| Formula | Symmetry | Theory | Plasma frequency [eV] | Rms Fermi velocity [×10⁵ m/s] | Resistivity times mean free path [×10⁻¹⁶ Ω m²] | Lowest plasma frequency [eV] | Highest plasma frequency [eV] | Resistivity times mean free path along best axis [×10⁻¹⁶ Ω m²] |
|---|---|---|---|---|---|---|---|---|
| La5Rh2Bi | I4/mcm | r²SCAN | 1.99 | 2.41 | 32.5 | 1.53 | 2.18 | 27.3 |